DFT (r2SCAN) gives RuAl (CsCl prototype), Σ5 (310)[001] symmetric tilt GB, Cu on Ru site (solute on the Ru site 1.7 Å away from the interface plane, boundary area of 0.84 nm² per solute atom) (remark: not checked against measurements) a solute segregation energy, referenced to a substitutional site in bulk RuAl (negative values favour segregation) of 0.46 eV.